{"formula": "SnO₂", "sg": "I4/m", "xc": "r2SCAN", "E_f [eV per atom]": -1.8, "experimental value": "SnO2 (rutile, P42/mnm): formation enthalpy = -138.8 kcal/mol, or -2.006 eV/atom"}
{"formula": "ScMgAu", "sg": "Pnma", "xc": "r2SCAN", "E_f [eV per atom]": -0.7}
{"formula": "Pr(HF)(BF4)2F", "sg": "P21/m", "xc": "r2SCAN", "E_f [eV per atom]": -3.3}
{"formula": "Sc₂IrSi₃", "sg": "Cm", "xc": "r2SCAN", "E_f [eV per atom]": -0.8}
{"formula": "C10H6Cl6CoN2", "sg": "P-4b2", "xc": "r2SCAN+rVV10", "E_f [eV per atom]": -0.2}
{"formula": "LiRa₂Fe₂N₃", "sg": "C2/c", "xc": "r2SCAN", "E_f [eV per atom]": -0.5}
{"formula": "TaMn₄Zn", "sg": "F4̄3m", "xc": "r2SCAN", "E_f [eV per atom]": 0.1}
{"formula": "Y2Ru3Sn5", "sg": "Ibam", "xc": "r2SCAN", "E_f [eV per atom]": -0.4}
{"formula": "La₂HfO₅", "sg": "Cmcm", "xc": "r2SCAN", "E_f [eV per atom]": -3.7}
{"formula": "C₁₉H₁₆N₄O", "sg": "Cc", "xc": "r2SCAN+rVV10", "E_f [eV per atom]": 0.0}
{"formula": "EuY₃S₆", "sg": "P2₁/m", "xc": "r2SCAN", "E_f [eV per atom]": -2.3}
{"formula": "Li2Pb3ZrSe6", "sg": "C2/m", "xc": "r2SCAN+rVV10", "E_f [eV per atom]": -1.1}
{"formula": "C₁₀H₄I₂O₃", "sg": "P1̄", "xc": "r2SCAN+rVV10", "E_f [eV per atom]": -0.1}
{"formula": "Sc₅ZrCo₄", "sg": "P4/mmm", "xc": "r2SCAN", "E_f [eV per atom]": -0.2}
{"formula": "Hg2UCl5", "sg": "I4/mmm", "xc": "r2SCAN+rVV10", "E_f [eV per atom]": -1.5}
{"formula": "Ta6Zn7", "sg": "R-3m", "xc": "r2SCAN", "E_f [eV per atom]": -0.2}